First-principles data

At the r2SCAN level, K₂Mo₂O₇ (P1̄) (at 300 kelvin) shows a lattice thermal conductivity along the a axis within a single 100 nm grain of 0.67 W m⁻¹ K⁻¹, a lattice thermal conductivity κL of an individual 100 nm crystallite along the b axis of 1.1 W m⁻¹ K⁻¹ and a c-axis lattice thermal conductivity of a single 100 nm grain of 0.75 W m⁻¹ K⁻¹. At the r2SCAN level, Cd₂GeP₄ (Pnma) (at 300 kelvin) shows an a-axis lattice thermal conductivity of 3.2 W m⁻¹ K⁻¹, a κ_lat (b axis) of 6.7 W m⁻¹ K⁻¹ and a lattice thermal conductivity along the c axis of 4.2 W m⁻¹ K⁻¹. According to r2SCAN, BeSiAsP (I2₁2₁2₁) (at 600 kelvin) has a percentage ratio of third-order to harmonic forces under classical thermal sampling of 20, a percent of heat-carrying phonon scattering due to four-phonon processes of 14 and a tunnelling contribution as a percentage of thermal conductivity of 0.00. According to r2SCAN+SOC, Ba₅Sb₄ (Cmce) (remark: The undoped crystal's own electrons and holes change the coefficient by 10 μV/K or more up to 10¹⁹ per cm³ at 600 K and up to 10²⁰ at 900 K, and the second set's often at heavier doping and lower temperature too. Those values hang on the gap, and on giving electrons and holes the same relaxation time. r2SCAN usually makes a gap too narrow. HSE06 gives these bands a gap of 0.69 eV) has an intrinsic a-axis conductivity per unit relaxation time (σa/τ) at T = 300 K of 0.00014 ×10¹⁸ per Ω m s, an intrinsic a-axis conductivity per unit relaxation time (σa/τ) at T = 600 K of 0.017 ×10¹⁸ per Ω m s, an intrinsic a-axis conductivity per unit relaxation time (σa/τ) at T = 900 K of 0.087 ×10¹⁸ per Ω m s, a b-axis electrical conductivity per relaxation time σ/τ of the undoped material at 300 K of 0.00088 ×10¹⁸ per Ω m s, a b-axis electrical conductivity per relaxation time σ/τ of the undoped material at 600 K of 0.17 ×10¹⁸ per Ω m s and a b-axis electrical conductivity per relaxation time σ/τ of the undoped material at 900 K of 1.0 ×10¹⁸ per Ω m s. According to HSE06, Y₂ScSbO₇ (Imma) has a high-frequency relative permittivity of 3.84, an index of refraction (n) of 1.96, a birefringence of 0.013, a reflectance in the transparent region below the gap of 0.105 and an electronic polarizability of 16.1 Å³ per formula unit. According to r2SCAN, InAlTe₃ (Cc) has a refractive index for light polarized at θ = 71° from z and φ = 0° from x of 2.807, a refractive index for light polarized along the b axis of 2.850 and a refractive index for light polarized at θ = 19° from z and φ = 180° from x of 2.951. At the r2SCAN+U level, Sr3AcMn2O8 (Amm2) (at 600 K) shows a percentage ratio of third-order to harmonic forces under classical thermal sampling of 20, a percent of heat-carrying phonon scattering due to four-phonon processes of 10 and a tunnelling contribution as a percentage of thermal conductivity of 24. According to r2SCAN+SOC, free holes in T2-MgAl₂C₂ has a (PF/τ)_max (300 K) of 21 ×10¹⁰ W/(m K² s), a (PF/τ)_max (600 K) of 38 ×10¹⁰ W/(m K² s) and a (PF/τ)_max (900 K) of 59 ×10¹⁰ W/(m K² s). At the r2SCAN+rVV10 level, CaBi₂F₁₂ (P1̄) shows an average phonon frequency of the Ca atoms of 223 cm⁻¹, an average phonon frequency of the Bi atoms of 148 cm⁻¹ and an average phonon frequency of the F atoms of 287 cm⁻¹. At the HSE06+SOC level, ZnSb₂ (P2₁/c) shows a 600 K thermoelectric power (TEP) without doping of 55 μV K⁻¹ and a 900 K thermoelectric power (TEP) without doping of 47 μV K⁻¹. At the r2SCAN level, FeAsP (P2₁/c) shows a constant-volume specific heat (Cv, 298 K) of 0.394 J/g·K. At the r2SCAN level, LaMg2Pd (Cmcm) shows a u_rms(Pd) along a at 298 K of 0.104 Å, a square root of the b-axis mean-square displacement of Pd at 298 K of 0.114 Å and an rms displacement of Pd along c at 298 K of 0.104 Å. At the PBEsol level, Mg2Ru5B4 (Pbam) shows an unscreened plasma frequency of 3.2 eV, a vF,rms of 0.33 ×10⁶ m/s, a Fermi-level density of states g(EF) summed over spin of 0.40 per eV per atom, an electron-phonon interaction constant λel-ph of 0.29, a λtr of 0.28 and an energy below which phonons contribute 50% of the transport coupling constant λtr of 22 meV. At the HSE06+SOC level, free holes in LaY₃O₆ (C2) (remark: The holes are so heavy that they may hop rather than move in bands, which the calculation assumes) shows a Seebeck coefficient S at T = 300 K and doping concentration 1e+18 cm⁻³ of 695 μV K⁻¹, a Seebeck coefficient S at T = 300 K and doping concentration 1e+19 cm⁻³ of 496 μV K⁻¹, a Seebeck coefficient S at T = 300 K and doping concentration 1e+20 cm⁻³ of 299 μV K⁻¹ and a Seebeck coefficient S at T = 300 K and doping concentration 1e+21 cm⁻³ of 109 μV K⁻¹. According to r2SCAN+rVV10, Ba3Al2P4 (Pnma) (at 600 K) has a phonon frequency at which cumulative κ_lat reaches 50% of the total of 34 cm⁻¹ and a phonon frequency at which cumulative κ_lat reaches 90% of the total of 132 cm⁻¹. At the r2SCAN+rVV10 level, CsLuS₂ (R3̄m) shows a minimum lutetium–sulfur bond distance d_min of 2.71 Å and a minimum cesium–sulfur bond distance d_min of 3.44 Å.